Computed values

HSE run on RbBiSiS4 (space group P21/c), (001) surface, ending in Rb over S, from the bulk band edges finished: E_vac − E_CBM = 1.75 eV
HSE run on Rb2Ag(SCN)3 (space group P2_1/c), (001)-oriented surface, top layer S, then Ag, from the bulk band edges finished: E_vac − E_CBM = 1.72 eV
HSE run on CsCu2Br3 (space group Cmcm), (010)-oriented surface, top layer Cs, then Br, from the bulk band edges finished: E_vac − E_CBM = 2.27 eV
r2SCAN+U run on Mn(SeO3)2 (manganese(IV) selenite) (space group P2_1/c), (010)-oriented surface, top layer O, then O, Se, O and Mn, from the bulk band edges finished: E_vac − E_CBM = 7.34 eV
HSE run on Sr3MoN4 (space group C2/c), (100)-oriented surface, top layer N, then N and Sr, from the bulk band edges finished: E_vac − E_CBM = 1.89 eV
r2SCAN+rVV10 run on SrCa2SnTe4 (space group P2/m), (10-1)-oriented surface, top layer SrCaTe2, then CaSnTe2, from the bulk band edges finished: E_vac − E_CBM = 2.22 eV
r2SCAN+rVV10 run on ZrS3 (zirconium trisulfide) (space group Cmcm), (170)-oriented surface, top layer S, then S, S, Zr, S and Zr, from the bulk band edges finished: E_vac − E_CBM = 4.81 eV
HSE run on RuSbTe (space group P2_1), (001)-oriented surface, top layer Sb, then Te, from the bulk band edges finished: E_vac − E_CBM = 3.94 eV
HSE run on Ba2ZnTeO6 (space group R-3m), (10-11)-oriented surface, top layer half a plane of Te, then ZnO2, from the bulk band edges finished: E_vac − E_CBM = 2.39 eV
r²SCAN run on AlCr3VS8 (space group R3m), (11-20)-oriented surface, top layer half a plane of Cr2S4, then AlCrVS4, from the bulk band edges finished: E_vac − E_CBM = 5.51 eV
HSE run on BaMgTe2O7 (space group Ama2), (010)-oriented surface, top layer Ba, then 2 O, from the bulk band edges finished: E_vac − E_CBM = 2.26 eV
r²SCAN run on Bi2PdO4 (space group P4/ncc), (001)-oriented surface, top layer PdO4, then 4 Bi, from the bulk band edges finished: E_vac − E_CBM = 3.90 eV
r²SCAN run on K2(OH)Br (space group P21/m), (012) surface, ending in KHBr over O, from the bulk band edges finished: E_vac − E_CBM = 1.08 eV
HSE run on Nb2RuPtSn2 (space group I-42d), (101)-oriented surface, top layer half a plane of NbSn, then Pt, NbSn and Ru, from the bulk band edges finished: E_vac − E_CBM = 3.60 eV
HSE run on Cs3AlGe2O7 (space group C2/c), (010)-oriented surface, top layer 2 Cs, then O, from the bulk band edges finished: E_vac − E_CBM = -0.03 eV
r2SCAN+rVV10 run on Na2AuBi (space group Cmcm), (310) surface, ending in Na over Bi, Na and 2 Au, from the bulk band edges finished: E_vac − E_CBM = 2.17 eV
HSE run on Ba5Ru2O9(O2) (space group C2/c), (001)-oriented surface, top layer half a plane of O, then Ba and O, from the bulk band edges finished: E_vac − E_CBM = 1.17 eV
HSE run on Sr4CaO5 (space group I4/m), (001)-oriented surface, top layer Sr4CaO5, then Sr4CaO5, from the bulk band edges finished: E_vac − E_CBM = -0.25 eV
r²SCAN run on orthorhombic perovskite strontium hafnate (space group Pnma), (010)-oriented surface, top layer SrO, then O, from the bulk band edges finished: E_vac − E_CBM = -0.41 eV
HSE run on RbNa2NiO2 (space group I4/mmm), (100)-oriented surface, top layer RbNa2NiO2, then RbNa2NiO2, from the bulk band edges finished: E_vac − E_CBM = 0.40 eV
HSE run on MgAlON (space group Pca2_1), (110)-oriented surface, top layer MgO, then AlN, from the bulk band edges finished: E_vac − E_CBM = 1.33 eV
HSE run on K6Ti2O7 (space group P2_1/c), (001)-oriented surface, top layer O, then K and TiO, from the bulk band edges finished: E_vac − E_CBM = 0.71 eV
r2SCAN+rVV10 run on CuN3 (copper(I) azide) (space group I4_1/amd), (100)-oriented surface, top layer CuN3, then N, from the bulk band edges finished: E_vac − E_CBM = 3.44 eV
HSE run on Mg2(BO3)F (space group Pnma), (111)-oriented surface, top layer half a plane of Mg2B2O6, then F, from the bulk band edges finished: E_vac − E_CBM = 1.16 eV